Computed values

Na3As-type trilithium phosphide (10$\bar{1}$0), 3.6 Å slab by PBEsol => VBM depth below vacuum 3.07 eV
cubic AgPdAl$_{2}$ in Fm$\bar{3}$m, neutral silver vacancy (VAg), periodic cell with 32 atoms by r2SCAN => mean outward displacement of first-shell atoms from the defect site -0.144 angstrom, greatest distance moved by any host atom 0.144 angstrom
Sc3GaAlN5 in Cm by PET-MAD-S 1.6 (machine-learned potential) => formation energy -1.62 eV per atom
monoclinic InAl$_{2}$B$_{3}$N$_{6}$ in Cm by MACE-MPA-0 (machine-learned potential) => average volume per atom 8.9 Å^3/atom
orthorhombic Ta$_{3}$CN$_{2}$ (010) in Amm2, 18.3 Å slab by PBEsol => mean nearest-neighbour distance 2.065 angstrom, separation of the film's two opposite outermost atomic planes 17.36 angstrom, shortest interatomic distance 1.976 angstrom
tetragonal MgPb$_{3}$O$_{4}$ in I4mm by rev-vdW-DF2 => calculated VBM–CBM gap 2.14 eV
Zn2VAsO7 in Cm by PBEsol => unit-cell parameter a 6.464 angstrom, unit-cell parameter b 8.535 angstrom, c 4.912 angstrom
rhombohedral RbGdSe$_{2}$ (11$\bar{2}$0) in R$\bar{3}$m, 4.2 Å slab by MACE-MPA-0 (machine-learned potential) => γ$_{surf}$ 0.44 J m-2